Simulation summary

[hybrid DFT (HSE06)] O interstitial in low-density amorphous InGaZnO4 (4.75 g/cm³), at a site where it rests at charge 0 as a peroxide ion, with O bonded to Zn at 1.96 Å, Ga at 2.13 Å, and O bonded to Zn at 2.02 Å, In at 2.16 Å (remark: a learned potential made the glass; not checked against measurements, and a related check on crystals missed; a single hole may be bound too weakly; one site in one model): (0/-) acceptor level below the conduction band = 1.07 eV, (-/2-) double acceptor level below the conduction band = 0.84 eV, acceptor ionization energy (0/-) = 1.64 eV, (-/2-) double acceptor level above the valence band = 1.87 eV